1. clean Si(100)-p(2×2) with buckled dimers, one impact of a neutral 50 eV Kr atom, normal impact on a slab at 0 K, aimed 0.1 Å away from the topmost Si, with a top Si atom 0.10 Å off the incident axis and another Si, 1.4 Å deep, 1.82 Å off it, signed depth from the topmost host atom, negative outward: r2SCAN molecular dynamics (remark: one trajectory, not a mean) kinetic energy of the projectile (at 36.1 fs) 12.90 eV, kinetic energy of the projectile (at 49.1 fs) 9.46 eV, kinetic energy of the projectile (at 118.4 fs) 1.95 eV, kinetic energy of the projectile (at 241.8 fs) 0.93 eV, kinetic energy of the projectile (at 367.8 fs) 0.18 eV, kinetic energy of the projectile (at 535.8 fs) 0.24 eV
2. rearranged form of amorphous SiO2 with F, one impact of a neutral 25 eV Xe atom, incident along the normal, aimed at a point 0.1 Å from the highest Si atom, on a line that passes 0.89 Å from F 0.8 Å above the top and 0.10 Å from Si 0.4 Å below the top, slab at 0 K, depths below the host's highest atom, negative above it: r2SCAN molecular dynamics (remark: the total energy wasn't well conserved; one trajectory, not a mean; a learned potential made the glass) kinetic energy of the projectile (at 101.4 fs) 0.75 eV, kinetic energy of the projectile (at 184 fs) 0.04 eV, kinetic energy of the projectile (at 267.2 fs) 0.19 eV, kinetic energy of the projectile (at 392.2 fs) 0.58 eV, kinetic energy of the projectile (at 472.9 fs) 0.57 eV